Simulation summary

Calculations on a surface Ru atom (bonded to 9 Ru, and to Cl of the adsorbate; level with the adsorbate-free surface's top heavy atom; one of 4 alike) beside intact adsorbed MoCl5 on bare Ru(0001) (coverage 0.99 per nm²) with RPBE ΔSCF on r2SCAN+rVV10 geometries (remark: its lab check passed, but had no case like this) yield a Ru 3d5/2 binding energy (referenced to the Fermi level, calibrated to one measured line) of 279.68 eV and a ΔBE(Ru 3d5/2) vs. the substrate peak of -0.31 eV.